DFT results

r2SCAN+rVV10//rev-vdW-DF2 gives (CH3)2NNH2 adsorbed on Mo(110) precovered with 1.1 PhMe per nm² (A = 1.75 nm²) (remark: the same calculation in rev-vdW-DF2 missed its lab check on clean surfaces) an adsorbate binding energy (negative = attractive) of -1.69 eV.
RPBE//rev-vdW-DF2 gives SiH3CH3 on Ni/Si-terminated NiSi(111) with preadsorbed acac (1.9 nm⁻²) (1.54 nm² cell, acac: acetylacetonate) (remark: a rough estimate, and no saddle; the path's top lies elsewhere) a penetration energy of the molecule through the preadsorbed layer vs. gas phase of 1.49 eV.
HSE06 hybrid DFT predicts that interstitial H near the interface of SiO2 on 4H-SiC(11-20) (0.1 Å into the amorphous SiO2 from interface 1, bonded to 1 C at charge +1, bonded to 2 Si at charge -1, Fermi level at the VBM of 4H-SiC, against H2 molecules) (remark: one site in one model; its depth differs with its charge; not checked against measurements) has an E_form(q = -1) of 4.02 eV.
HSE06 at r2SCAN's lattice gives Al on Y's site next to Zr on Y's site in cubic Y2O3 (space group Ia-3) (charge +1, C1 symmetry, local vibrational mode: the highest of 2 found about its light atoms, mainly a stretch of O-Al) (remark: its lab check passed, but had no case like this; the structure may be metastable in r2SCAN) a vibrational frequency in the harmonic approximation of 674 cm-1.
detailed balance with unit sticking on RPBE//rev-vdW-DF2 gives AlH2Cl adsorbed on Al/Ru-terminated RuAl(110) (remark: the same calculation in rev-vdW-DF2 missed its lab check on binding energies) a desorption rate constant at 200 °C, log10(k/s⁻¹) of -18.0, a desorption rate constant at 300 °C, log10(k/s⁻¹) of -12.1 and a desorption rate constant at 400 °C, log10(k/s⁻¹) of -7.9.
HSE06 hybrid DFT predicts that polar orthorhombic (Pca21) Hf0.5Zr0.5O2 with Sc on 6.25% of the cation sites and P on 6.25% of the cation sites (stress-free, one quasi-random Hf14Zr14Sc2P2O64 cell) (remark: not checked against measurements) has an average high-frequency dielectric constant ε_∞ of 4.43.
r2SCAN ΔSCF on r2SCAN+rVV10 geometries predicts that a surface Ge atom (bonded to H and 3 Ge; 1.6 Å below the adsorbate-free surface's top heavy atom) beside reacted SiH2I2 (split into H3IO2Si (with H2O2 from the slab, with no bond to the surface), H (on Ge) and I (on Ge)) on Ge(100)-(2×1) with every dimer capped by one OH and one H, the OH groups aligned on one side of the row (adsorbate coverage of 0.78 per nm²) (remark: its lab check passed, but had no case like this; a 3p hole stands in for the 3d one; other products may be lower) has a binding energy E_b of the germanium 3d5/2 level with respect to the vacuum level of the surface without adsorbates (calibrated to one measured line) of 33.93 eV, a Ge 3d5/2 relative binding energy (substrate line set to zero) of 0.08 eV, an initial-state contribution to the Ge 3d5/2 core-level shift relative to the substrate peak of -0.07 eV and a Ge 3d5/2 XPS shift due to final-state effects, measured from the substrate's own peak of 0.15 eV.
PBEsol on r2SCAN geometries predicts that vacancy-assisted Ca migration in ruthenium monosilicide (space group Pm-3m, cubic) (Si-substitutional, in a pair with V_Si, rich limits at Δμ_i = 0 or zero vacancy formation energy, whichever is reached first, without other compounds) (remark: the same calculation in r2SCAN missed its lab check; may not be converged with the cell's size; diffusion in real samples may be far faster) has a diffusion activation energy at the equilibrium vacancy concentration under Ru-rich conditions of 2.61 eV and a diffusion activation energy at the equilibrium vacancy concentration under Si-rich conditions of 3.53 eV.
LAK on r2SCAN geometries predicts that a Zn atom (bonded to 3 O at 1.90 to 1.94 Å) in a-GaZnO (Ga:Zn = 1:1) (melt-quench model no. 5, without defects) (remark: such values missed their lab check; a learned potential made the glass) has a C_Q(⁶⁷Zn) of 50.2 MHz.
r2SCAN meta-GGA predicts that interstitial F (F_i) diffusion in ditungsten carbide (space group P-31m, trigonal) (remark: not checked against measurements; reaching this path from the most stable site may cost more) has a 3D migration energy barrier E_m without zero-point correction of 2.40 eV and a 3D migration energy barrier E_m with zero-point correction of 2.44 eV.
transition-state theory with Eckart tunneling on PBE0-D3(BJ)//ωB97X-D3(BJ) gives the exchange reaction SiHCl2CH2CH3(g) + Zn(C2H5)2(g) → SiHCl(CH2CH3)2(g) + Zn(C2H5)Cl(g) (remark: not checked against measurements) a log₁₀ of the rate coefficient in cm³ molecule⁻¹ s⁻¹ at 100 °C in the high-pressure limit of -27.7, a log₁₀ of the rate coefficient in cm³ molecule⁻¹ s⁻¹ at 200 °C in the high-pressure limit of -25.2, a log₁₀ of the rate coefficient in cm³ molecule⁻¹ s⁻¹ at 300 °C in the high-pressure limit of -23.6 and a log₁₀ of the rate coefficient in cm³ molecule⁻¹ s⁻¹ at 400 °C in the high-pressure limit of -22.4.
r2SCAN meta-GGA predicts that an additional F atom in a-Ti47N33O20 (averaged over structural models) (remark: not checked against measurements; a site's energy may be too low, if the glass itself settled; a most stable site has a host atom moved to another place, and a lower one may have been missed; the glass itself settled at a site, which makes this unsure; the glass itself settled at a saddle, which makes this unsure; a cell of the glass isn't fully settled; the settled glass's own saddles weren't calculated, which makes the barrier unsure; a learned potential made the glass) has a quantum zero-point correction to the diffusion activation energy of 0.00 eV.
r2SCAN meta-GGA predicts that substitutional Cu on the In site at the P-core 30° Shockley partial in indium phosphide (space group F-43m, cubic) (Burgers vector 1/6⟨112⟩, line along ⟨110⟩, glide plane (111), core structure: glide set, with its core atoms paired along the line, one defect per 16.7 Å of line) (remark: not checked against measurements) has a bulk defect level (0/-1) above E_v of 0.20 eV and a bulk defect level (-1/-2) above E_v of 0.51 eV.
collision-limit rate theory on r2SCAN-D4//ωB97X-D3(BJ) predicts that the gas-phase ligand exchange MoHCp(CO)3 + Al(CH3)3 → MoH(CH3)(CO)3 + Al(CH3)2Cp (remark: not checked against measurements; no saddle was found, and the real rate may be far lower) has a log10 of the upper-bound bimolecular rate constant in cm³/(molecule·s) at 100 °C (high-pressure limit) of -41.2, a log10 of the upper-bound bimolecular rate constant in cm³/(molecule·s) at 200 °C (high-pressure limit) of -34.1, a log10 of the upper-bound bimolecular rate constant in cm³/(molecule·s) at 300 °C (high-pressure limit) of -29.5 and a log10 of the upper-bound bimolecular rate constant in cm³/(molecule·s) at 400 °C (high-pressure limit) of -26.2.
RPBE//r2SCAN+rVV10 gives the reaction Si2H6(g) → Si2H5* + H* (dissociative adsorption; Si2H5 goes to the Ge atom and H to the B atom) at the two atoms of one dimer (bare Ge and bare B) on bare Ge(001)-2×1 surface (surface supercell of 2.56 nm²) (remark: r2SCAN+rVV10 missed its lab check on barriers; a barrierless path may exist; one fragment hasn't reached its own site; other bonds change too) a reverse activation barrier E_a(rev) of 0.36 eV.
r2SCAN molecular dynamics predicts that the recoil ejection of Zr from the surface of monoclinic ZrO2 (-111) slab, initially bare and then modified by exchanging O for 2 Cl (3.0 per nm²) (θ = 0° kick along the outward normal to Zr, anchored by 4 Zr-O and 2 Zr-Cl bonds, 2.35 Å below the highest atom, 1.33 nm² cell, 0 K) (remark: not checked against measurements; the free atom's calculated spin isn't the real one's) has an estimated outward kinetic energy E_k retained by ZrCl2O after ejection by a recoil of 23.95 eV of 3.91 eV and an estimated outward kinetic energy E_k retained by ZrCl2O after ejection by a recoil of 31.55 eV of 8.80 eV.
r2SCAN on HSE06 geometries predicts that vanadium (V, which isn't a vacancy) on Hf's site in monoclinic HfO2 (space group P21/c) (charge 0, spin 1/2, about C1 symmetry, nucleus: O with 1 V at 2.08 Å and 3 Hf at 2.15 to 2.25 Å, 2.08 Å from the atom with the most spin) (remark: in a test radical the isotropic part was over 25% off the all-electron value) has an isotropic part of the ¹⁷O hyperfine tensor of 1.82 MHz and a ¹⁷O dipolar hyperfine coupling T (A∥ = a_iso + 2T) of 1.92 MHz.
PBEsol on HSE06 geometries gives substitutional Ir on the Ti site in tetragonal strontium titanate (space group I4/mcm, tetragonal) (charge +2, spin 3/2, about C1 symmetry, nucleus: Sr with 12 O at 2.66 to 2.83 Å, 3.37 Å from the atom with the most spin) (remark: some of the distortion may be the host's own; the isotropic part lacks core polarization) an isotropic HFC of ⁸⁷Sr of -1.33 MHz and an axial hyperfine constant b(⁸⁷Sr) (with A∥ = a + 2b) of -0.20 MHz.
r2SCAN meta-GGA predicts that a Zn atom (bonded to 4 O; 2.61 Å from the defect) at an O vacancy (charge 0; the missing O was bonded to 2 In and 1 Zn; nearest metals In at 1.9 Å, Zn at 2.3 Å, Zn at 2.6 Å, In at 2.7 Å and Zn at 3.2 Å) in In-Ga-Zn oxide (amorphous, 2:1:2 metal atomic ratio) (remark: not checked against measurements; a learned potential made the glass; it may ionize in a larger cell; with the core hole its sign may differ) has a Zn 1s binding energy shift without final-state effects, relative to the Zn average in the defect-free film of 0.22 eV and a Zn 1s binding energy shift in the initial-state approximation, relative to the same atom without the defect of -0.04 eV.
r2SCAN ΔSCF on r2SCAN+rVV10 geometries gives a surface O atom (bonded to 3 Zn; 2.8 Å below the adsorbate-free surface's top heavy atom; one of 2 alike) beside reacted SiHCl3 (split into Cl2HSi (on O) and Cl (on Zn)) on fluorinated wurtzite ZnO(10-10) with 11.9 F per nm² (adsorbate coverage of 0.75 per nm²) (remark: its lab check passed, but had no case like this; the surface is metastable, as it has a lower form; other products may be lower) a binding energy E_b of the oxygen 1s level with respect to the vacuum level of the surface without adsorbates (calibrated to one measured line) of 536.27 eV, an O 1s relative binding energy (substrate line set to zero) of -0.90 eV, an initial-state contribution to the O 1s core-level shift relative to the substrate peak of -1.14 eV and an O 1s XPS shift due to final-state effects, measured from the substrate's own peak of 0.24 eV.
rev-vdW-DF2 gives a single Ir atom adsorbed on Ir(111) with 5.8 preadsorbed N atoms per nm² (A = 1.03 nm²) a shortest bond from adsorbate Ir to surface Ir of 2.56 Å.
r2SCAN+rVV10 predicts that the reaction WF6 → WF5* + F* (dissociative adsorption) on unpassivated a-InGaZnO4 surface (simulation cell of area 1.16 nm²) (remark: one patch of a glass that a learned potential made; other bonds change too) has a zero-point correction to the activation barrier (from the start of the path) of -0.02 eV, a vibrational zero-point contribution to the saddle-point energy relative to the reactants at infinite separation of 0.03 eV and a ZPE correction to the reaction energy, separated reactants to product of 0.02 eV.
r2SCAN meta-GGA gives an O atom (neighbours Ga at 1.90 Å (which has 4 O), Zn at 2.06 Å (4 O), In at 2.10 Å (6 O), In at 2.45 Å (6 O); 3.74 Å from the defect) at interstitial H (charge -1; as H on metal; nearest metals Zn at 1.7 Å, In at 1.8 Å, In at 2.8 Å, In at 2.8 Å and Ga at 3.4 Å) in In-Ga-Zn oxide (amorphous, 3:1:2 metal atomic ratio) (remark: such values missed their lab check; a learned potential made the glass; usually not the lowest form at this charge) a ¹⁷O QCC (C_Q) of 3.28 MHz and an EFG tensor asymmetry of 0.42.
r2SCAN meta-GGA gives an O atom (bonded to 3 Ga; 2.82 Å from the defect) at an O vacancy holding one H (charge +1; as H on metal; the missing O was bonded to 1 In and 2 Ga; nearest metals Ga at 2.0 Å, In at 2.1 Å, Ga at 2.2 Å, Ga at 3.1 Å and In at 3.6 Å) in amorphous In-Ga-Zn oxide (In:Ga:Zn = 1:4:1) (remark: not checked against measurements; a learned potential made the glass; without the cell's charged background, about 0.2 eV higher per unit of positive charge; with the core hole its sign may differ) an O 1s binding energy shift without final-state effects, relative to the O average in the defect-free film of -0.29 eV and an O 1s binding energy shift in the initial-state approximation, relative to the same atom without the defect of -0.08 eV.